DFT-r2SCAN predicts that the As_In defect (site 2 of 2) in AuSn2In2 (C222, no. 21) (25% As) has an average DOS within approximately ±0.4 eV of the Fermi level of 0.388 states/eV per atom.
PBE+D3(BJ) predicts that MoW2VS8 (Pmm2) has an average DOS within approximately ±0.4 eV of the Fermi level of 0.236 states/eV per atom and a formation energy referenced to the Pmm2 phases of W3VS8 and Mo3VS8 of -1.531 meV per atom.
DFT-r2SCAN predicts that the neutral v_Al defect in Ru3RhAl4 (Im-3m, no. 229) (32-atom cell) has an average DOS within approximately ±0.4 eV of the Fermi level of 0.695 states/eV per atom.
DFT-PBEsol gives the N_O defect in copper monoxide (CuO) (P42/mmc, no. 131) (25% N) an average DOS within approximately ±0.4 eV of the Fermi level of 0.445 states/eV per atom.
DFT-r2SCAN gives the Ge_Al defect (site 3 of 3) in zirconium trialuminide (ZrAl3) (C2/m, no. 12) (1 in 24) an average DOS within approximately ±0.4 eV of the Fermi level of 0.252 states/eV per atom.
optB88-vdW predicts that Si4Ge3C (P-43m, no. 215) has an average DOS within approximately ±0.4 eV of the Fermi level of 0.069 states/eV per atom and a formation energy referenced to the F-43m phases of SiGe and SiC of 278.0 meV per atom.
DFT-r2SCAN predicts that As substituting for Sn (site 1 of 2) in Ag11CuSn4 (Fmm2) (1 in 8) has an average DOS within approximately ±0.4 eV of the Fermi level of 0.255 states/eV per atom.
DFT-PBEsol predicts that a neutral Ca vacancy in CaTaO3 (Pm-3m) (40-atom cell) has an average DOS within approximately ±0.4 eV of the Fermi level of 0.209 states/eV per atom.
optB88-vdW gives TaWSe3Te (P3m1, no. 156) (remark: doubtful) an average DOS within approximately ±0.4 eV of the Fermi level of 0.434 states/eV per atom.
DFT-PBEsol gives the neutral Ge_i defect in Si4Ge3Sn (P3m1, no. 156) (32-atom cell) an average DOS within approximately ±0.4 eV of the Fermi level of 0.158 states/eV per atom.
r²SCAN+SOC gives Ti2AuCuSi4 (P-4m2, no. 115) an average DOS within approximately ±0.4 eV of the Fermi level of 0.424 states/eV per atom.
DFT-r2SCAN gives the Ga_Si defect (site 4 of 6) in Sn2Ge3Si3 (P1, no. 1) (1 in 12) an average DOS within approximately ±0.4 eV of the Fermi level of 0.108 states/eV per atom.
SCAN predicts that the neutral v_Au defect in aurostibite (gold diantimonide) (24-atom cell) has an average DOS within approximately ±0.4 eV of the Fermi level of 0.447 states/eV per atom.
DFT-PBEsol gives TaV5N6 (P-62m, no. 189) an average DOS within approximately ±0.4 eV of the Fermi level of 0.370 states/eV per atom.
PBE+D3(BJ) predicts that Cd substituting for Cu in SnCuO2 (P4mm) (1 in 8) (remark: doubtful) has an average DOS within approximately ±0.4 eV of the Fermi level of 0.334 states/eV per atom.
DFT-PBE predicts that the Ni_Au defect (site 2 of 2) in Au3Ag3Sn2 (Amm2, no. 38) (1 in 12) has an average DOS within approximately ±0.4 eV of the Fermi level of 0.325 states/eV per atom.